Calculated properties

ScBi₂Cs₃S₆ (No. 12)
functional: r2SCAN+SOC
hole-band spin splitting: 0.00 meV
linear spin-splitting coefficient for holes: 0.00 eV Å
conduction-band spin splitting Δ_c: 0.00 meV
spin-splitting coefficient α_CB: 0.00 eV Å

AlNbO4 (Pnc2)
functional: r2SCAN+SOC
hole-band spin splitting: 0.00 meV
conduction-band spin splitting Δ_c: 48 meV